DFT results

Crystal & Case & Method & WF [eV] \\
\hline
B1 neptunium monosulfide & (001) surface, 13.5 Å thick film & GGA-PBEsol & 2.92 \\